formula	case	method	remark	result
elementary step cyclo[CH(CH2CH3)CH2CH2CH2CH2]* → cyclo[C(CH2CH3)CH2CH2CH2CH2]* + H* on the Rh(100) surface	-	harmonic transition-state theory on rev-vdW-DF2	this method missed its lab check on barriers	200 °C forward rate constant, log10(k/s⁻¹) 7.0; 300 °C forward rate constant, log10(k/s⁻¹) 8.0; 400 °C forward rate constant, log10(k/s⁻¹) 8.7; log10 k_b (s⁻¹ per site, unit coverages) at 300 °C 7.5; log10 of the reactive sticking coefficient at 300 °C -0.9
the reaction Ir(MeCp)(cod)* + O* → Ir(cod)* + cyclo[C(CH3)(O)CHCHCHCH]* on Ir(211)	cod: 1,5-cyclooctadiene	harmonic transition-state theory on rev-vdW-DF2	this method missed its lab check on barriers; an adsorbate's ring lies on the surface, and has nearly left its metal; the saddle is only one stage's, and another may be higher; a much lower path may exist; DFT didn't follow the whole path	base-10 logarithm of the per-site forward rate constant in s⁻¹ at 200 °C and unit coverages -18.0; base-10 logarithm of the per-site forward rate constant in s⁻¹ at 300 °C and unit coverages -12.6; base-10 logarithm of the per-site forward rate constant in s⁻¹ at 400 °C and unit coverages -8.9
the reaction Mo(PhEt)2* → Mo(cyclo[C(CHCH3)CHCHCHCHCH])(PhEt)* + H* on Mo(321) precovered with 9.0 NH per nm²	1.67 nm² cell, PhEt: ethylbenzene	harmonic transition-state theory on rev-vdW-DF2	this method missed its lab check on clean surfaces' barriers; the layer rearranges into a higher form than its reference, and a lower one may exist; the search may have missed a lower arrangement of the layer; may be too fast, as any rise to the separated fragments isn't counted	200 °C forward rate constant, log10(k/s⁻¹) -1.1; 300 °C forward rate constant, log10(k/s⁻¹) 1.0; 400 °C forward rate constant, log10(k/s⁻¹) 2.6; log10(s_r) at 300 °C, with s_r the reactive sticking coefficient without blocking by the layer -11.2